First-principles data

Compound & Symmetry & Case & Functional & Remark & Ionisation energy [eV] \\
\hline
GeSc2SeTe3 & Imm2 & (010) surface, 8.7 Å film & PBE & - & 4.43 \\
SnSSe & P63mc & sheet, 3 layers & LDA+SOC & doubtful & 6.40 \\